Simulation summary

YInGa$_2$O$_6$ (P-3m1, trigonal)
functional: GW (G0W0 from PBE)
computed electronic band gap: 3.45 eV

ordered Hf$_{0.5}$Zr$_{0.5}$O$_2$ (Pmmn, orthorhombic)
functional: PBE0@PBE
computed minimum vertical band gap: 6.947 eV

BaCl2 (Pnma)
functional: PBEsol
remark: without LO-TO splitting
highest-frequency Γ mode without LO–TO splitting: 205 cm^-1

ScGa2AlO6 (Cm)
functional: PBE
computed electronic band gap: 2.71 eV

cubic SrNbO$_3$, -1.5% biaxial strain parallel to (110)
functional: PBE
density: 5.760 g/cm^3
mean distance to the closest neighbouring atom: 2.178 Å
shortest bond length from Sr to its first coordination sphere: 2.829 Å
longest Sr bond length in the first coordination shell: 2.911 Å
strain perpendicular to the (110) plane: 1.361 %

B$_3$Al$_3$N$_5$P (P3m1, trigonal)
functional: PET-OMat-S (machine-learned potential)
stiffness matrix element C44: 78.44 GPa

In$_4$PO$_4$I (C2/m, monoclinic)
functional: MACE-MPA-0 (machine-learned potential)
V/N: 19.6 Å³ per atom

Sn$_4$Ge$_4$Se$_7$Te (Pm, monoclinic)
functional: r2SCAN
remark: doubtful: it includes the strain energy of another functional's geometry
formation energy: -0.27 eV atom⁻¹

Ba2HgGa2O6 (R-3m)
functional: PBE
remark: doubtful: it includes the strain energy of another functional's geometry
formation energy: -1.60 eV atom⁻¹

In$_2$Al$_2$PAs$_3$ (R3m, rhombohedral)
functional: LDA
density: 4.620 g/cm^3
mean distance to the closest neighbouring atom: 2.468 Å
a: 4.088 Å
cell parameter along the c axis: 40.18 Å
⟨d⟩ from the Al site to its 4 NNs: 2.456 Å

CoNi$_3$B$_2$ (Fmm2, orthorhombic), -3% [001] uniaxial strain
functional: PBE
net spin moment: 0.15 μB/atom

CdMnSeTe (R3m, rhombohedral), uniaxial ε_[0001] = +2%, ε$_⊥$ = 0
functional: PBEsol
remark: not the ground state
mean distance to the closest neighbouring atom: 2.640 Å
shortest bond length from Se to its first coordination sphere: 2.595 Å
longest Se bond length in the first coordination shell: 2.652 Å

ordered Ge$_{1.5}$Si$_{1.5}$N$_4$ (Pm, monoclinic), applied [100]–[010] shear of +1.5%
functional: PBEsol
hole effective mass (harmonic mean over directions): 1.214 mₑ
strain energy: 0.596 meV atom⁻¹
shearing stress (τ): 1.117 GPa

CuAlC2O6 (R-3)
functional: LDA
V/N: 8.6 Å³ per atom

CsKMgSe2 (P-4m2)
functional: LDA
V/N: 32.3 Å³ per atom

Bi (Pmma, orthorhombic), starting from the Pmma phase
functional: PBEsol
computed electronic band gap: 0.00 eV
lab value: Bi (phase not stated): band gap = 0.8 eV (monolayer, planar honeycomb bonded to SiC(0001), topologically nontrivial gap)